Computed values

α-cristobalite SiO₂(101) surface with a single-silanol density of 4.9 nm⁻², reaction O-SiMe3* + InMe3 → O-InMe2* + SiMe4 (inhibitor's displacement; following O-H* + SiMe3(NMe2) → O-SiMe3* + HNMe2; the grafted Si is bonded to one O of the surface), 1.63 nm² supercell; transition-state theory on ωB97M-V//r2SCAN+rVV10 (remark: not checked against measurements); log10 of the rate constant of crossing the barrier in s⁻¹ (from the adsorbed state, 100 °C) -18.2; log10 of the rate constant of crossing the barrier in s⁻¹ (from the adsorbed state, 200 °C) -11.7; log10 of the rate constant of crossing the barrier in s⁻¹ (from the adsorbed state, 300 °C) -7.4; log10 of the rate constant of crossing the barrier in s⁻¹ (from the adsorbed state, 400 °C) -4.4
otherwise H-covered Si(001) with a (2×1) reconstruction, reaction SbH3(g) → SbH2* + H* (dissociative adsorption; SbH2 goes to the Ge atom and H to the Si atom) at the two atoms of one dimer (bare Si and bare Ge), 2.36 nm² supercell; transition-state theory on r2SCAN+rVV10 (remark: this method missed its lab check on barriers); log10 of the rate constant of crossing the barrier in s⁻¹ (from the adsorbed state, 1000 °C) 10.8
unpassivated, adsorbate-free Si(001) surface, 2×1, reaction SiH3CH3(g) → SiH3* + CH3* (dissociative adsorption; the two halves go to the two atoms of one dimer) at whichever two nearby dimer atoms give the lowest path (bare Si and bare Si), 2.36 nm² supercell; transition-state theory on rev-vdW-DF2//r2SCAN+rVV10 (remark: r2SCAN+rVV10 missed its lab check on barriers); log10 of the rate constant of crossing the barrier in s⁻¹ (from the adsorbed state, 800 °C) 6.0; log10 of the rate constant of crossing the barrier in s⁻¹ (from the adsorbed state, 1000 °C) 6.9